First-principles data

[DFT-HSE06] AgHgSe4Ta in No. 82: magnetic moment = 0.00 μB/atom
[DFT-HSE06] antimonyl bromide in No. 11: calculated band gap E_g = 2.73 eV
[DD-r²SCANH with spin-orbit coupling] AsKSe2 in No. 2: DD-r2SCANH minimum direct gap minus fundamental gap = 0.21 eV
[phonons at Γ and the response to a field (r²SCAN)] zinc-blende cadmium(II) sulfide: DC dielectric constant specified in the AMSET settings = 9.1, effective POP energy = 36 meV
[r²SCAN+rVV10] PbBI5 in P4/n: calculated band gap E_g = 2.15 eV
[DFT-HSE06] Ag2InGaS4 in I-4: calculated band gap E_g = 1.83 eV
[DFT-r2SCAN] galenobismutite (Bi2PbS4): effective mass of electrons = 0.53 m_e
[r²SCAN+rVV10] O3PoRa in No. 140: magnetic moment = 0.00 μB/atom
[r²SCAN+rVV10] CaIr2Si2 in No. 139: mass density = 9.66 g/cm3, ΔE vs. competing phases = -118 meV per atom, cohesive energy per atom = 6.41 eV per atom, density of states at the Fermi level = 0.26 per eV per atom
[full matrix elements in PBEsol, on HSE06's bands] Rb2ScInO4 in P-3m1, carriers: electrons: μ_n computed using full matrix elements = 60 cm² V⁻¹ s⁻¹
[r²SCAN+rVV10] K4Te3 in No. 166: lowest optical phonon frequency ω_opt(Γ) = 33 cm-1, highest zone-centre phonon wavenumber with the longitudinal-optical (LO) correction = 150 cm-1
[DFT-r2SCAN] Na2Pb2O3 in I213: effective mass of electrons = 0.39 m_e
[DFT-r2SCAN] O2SSeTh2 in No. 129: atomic volume = 18.5 Å^3/atom
[DFT-r2SCAN] AuKTe in No. 63: ε_∞ = 5.24
[DFT-r2SCAN] cadmium metagermanate ilmenite in No. 148: effective hole mass m_h* along the direction of largest mass = 3.57 m_e, energy separation to the next band at the valence band maximum = 0.36 eV, smallest direct gap between the first and second conduction bands near the band edge = 4.20 eV, closest approach in energy of the top valence band to the next lower band around the VBM = 0.00 eV
[DFT-r2SCAN] Al3B10Mo2 in No. 12: atomic volume = 8.5 Å^3/atom